1. bare Ru(0001) versus amorphous SiO2 with 4.1 OH per nm², initial uptake of bis(cyclopentadienyl)ruthenium after the inhibitor bis(dimethylamino)dimethylsilane (100 Pa; a layer with a one-molecule gap in each cell wherever it stays), precursor at 10 Pa: transition-state theory on r²SCAN+rVV10 (no better than guessing on published processes) (remark: this method missed its lab check on sticking probabilities; first steps on ideal surfaces, not a film's selectivity; one patch of a glass that a learned potential made; the slab has a lower form; this approach missed its lab check on selectivity; uptake on Ru(0001) is rough; uptake on SiO2 may be too high) decadic logarithm of the uptake rate ratio r(Ru(0001))/r(SiO₂) at 150 °C 24.8, decadic logarithm of the uptake rate ratio r(Ru(0001))/r(SiO₂) at 250 °C 21.0, decadic logarithm of the uptake rate ratio r(Ru(0001))/r(SiO₂) at 350 °C 18.4